Formula  System  Theory  Remark  Free-surface segregation energy from a substitutional site in bulk Cu (negative if bound) (solute left where the cleavage finds it) [eV]
Re solute at the Σ5(210)[001] STGB in fcc Cu  0.86 nm² per solute atom  r²SCAN  not checked against measurements  1.21